Calculated properties

LuY2La3O9 in P3m1, no. 156, under biaxial strain of -0.75% in the (10-10) plane
functional: PBEsol
remark: doubtful
m_h* (harmonic average over directions): 3.868 m0

Hf2N2Se in P63/mmc, no. 194
functional: SevenNet-l3i5 (machine-learned potential)
bulk modulus B: 152 GPa

GaNbTiC in P-6m2, no. 187
functional: r2SCAN
electronic DOS in a window of about ±0.2 eV centered on the Fermi energy: 0.295 states/eV per atom
Hill-averaged shear modulus G_H: 116.1 GPa
Hill-averaged Young's modulus: 284.7 GPa
elastic stiffness constant C11: 325.5 GPa
elastic stiffness constant C12: 100.1 GPa
elastic stiffness constant C13: 105.3 GPa

GaFe5Ge2 in I4/mmm, no. 139
functional: LDA
remark: without LO-TO splitting
top zone-centre optical mode: 335 cm⁻¹